{"formula": "decomposition of adsorbed CH2CCHC to adsorbed CH2C and adsorbed CHC on Ir(111) with 3.9 preadsorbed N atoms per nm²", "case": "1.03 nm² cell", "xc": "RPBE//rev-vdW-DF2", "activation barrier from the adsorbed reactant [eV]": 1.46, "reverse activation barrier from the separately adsorbed products [eV]": 1.06, "energy of the transition state less that on the clean surface, both relative to the gas [eV]": 0.85}
{"formula": "chd* → cyclo[CH2CHCHCHCHCH]* + H* on the (110) facet of Mo precovered with 3.6 N(CH3)2 per square nanometre", "case": "1.12 nm² cell, chd: 1,3-cyclohexadiene", "xc": "r2SCAN+rVV10//rev-vdW-DF2", "remark": "the same calculation in rev-vdW-DF2 missed its lab check on clean surfaces' barriers; the layer rearranges into a higher form than its reference, and a lower one may exist", "activation barrier from the adsorbed reactant [eV]": 0.24, "energy of the transition state less that on the clean surface, both relative to the gas [eV]": 1.52}